Calculated properties

| Compound | Case | Theory | Mo self-force constant along the softest principal axis [eV/Å²] | Middle eigenvalue of the on-site force-constant matrix of Mo [eV/Å²] | on-site spring constant k$_{max}$ of molybdenum in the direction of greatest stiffness [eV/Å²] |
|---|---|---|---|---|---|
| zinc-blende SiC | substitutional Mo on the C site (MoC), q = +2, with off-site relaxation of the molybdenum atom | DFT-r2SCAN | 17.2 | 32.3 | 32.3 |